Q: What does transition-state theory on PBE0-D3(BJ) give for the gas-phase reaction Sr(iPr-amd)2 + H2O → Sr(OH)(iPr-amd) + HiPr-amd (iPr-amd: N,N'-diisopropylacetamidinato) (remark: not checked against measurements; the saddle lies below the separated products; the reactants first form a complex; the barrier from the reactants' complex may be much higher)?
A: The log10 of the rate per molecule in s⁻¹ under 100 Pa of the co-reactant (200 °C) is 5.6, the log10 of the rate per molecule in s⁻¹ under 100 Pa of the co-reactant (300 °C) is 6.3 and the log10 of the rate per molecule in s⁻¹ under 100 Pa of the co-reactant (400 °C) is 6.8.

Task: estimate the transition-state theory on PBE0-D3(BJ) result for the gas-phase reaction MoO2F2 + H2 → MoO2HF + HF (remark: not checked against measurements).
Answer: log10 of the rate per molecule in s⁻¹ under 100 Pa of the co-reactant (200 °C) -12.6, log10 of the rate per molecule in s⁻¹ under 100 Pa of the co-reactant (300 °C) -9.7 and log10 of the rate per molecule in s⁻¹ under 100 Pa of the co-reactant (400 °C) -7.7

Task: estimate the transition-state theory on r2SCAN-D4//PBE0-D3(BJ) result for the gas-phase reaction SiH2(NHtBu)2 + HF → SiHF(NHtBu)2 + H2 (remark: not checked against measurements; the barrier from the reactants' complex may be much higher).
Answer: log10 of the rate per molecule in s⁻¹ under 100 Pa of the co-reactant (200 °C) -7.3, log10 of the rate per molecule in s⁻¹ under 100 Pa of the co-reactant (300 °C) -5.6 and log10 of the rate per molecule in s⁻¹ under 100 Pa of the co-reactant (400 °C) -4.4

Q: What does transition-state theory on ωB97M(2)//PBE0-D3(BJ) give for the gas-phase reaction GeCl4 + H2S → GeCl3(SH) + HCl (remark: not checked against measurements; the barrier from the reactants' complex may be much higher)?
A: The log10 of the rate per molecule in s⁻¹ under 100 Pa of the co-reactant (200 °C) is -12.4, the log10 of the rate per molecule in s⁻¹ under 100 Pa of the co-reactant (300 °C) is -9.7 and the log10 of the rate per molecule in s⁻¹ under 100 Pa of the co-reactant (400 °C) is -7.8.